Computed values

1. PdAu8In2 (C2/m): r²SCAN per-atom electron population of the occupied Pd(4d) states 9.5, DOS-weighted average of E − E_F over occupied Pd 4d states -2.17 eV, per-atom electron population of the occupied Au(5d) states 9.7, DOS-weighted average of E − E_F over occupied Au 5d states -4.57 eV, per-atom electron population of the occupied In(5s) states 1.3, DOS-weighted average of E − E_F over occupied In 5s states -6.20 eV
2. adamite-type HO5PZn2: r²SCAN NN H–O separation 0.97 Å, NN P–O separation 1.54 Å, NN Zn–O separation 1.99 Å
3. Li2Mo3S4 (P1): r²SCAN mean Bader basin volume V_Bader of Li 3.7 Å3, mean Bader basin volume V_Bader of Mo 13.4 Å3, mean Bader basin volume V_Bader of S 25.2 Å3
4. BaGa2I8 (C2/m): r2SCAN+rVV10 V_zz(Ba) -7.83 ×10²¹ V/m², quadrupole asymmetry parameter for barium 0.34, Ba NQCC (absolute value) 44.7 MHz, highest NQR transition frequency for Ba 22.8 MHz, V_zz(Ga) -1.99 ×10²¹ V/m², quadrupole asymmetry parameter for gallium 0.97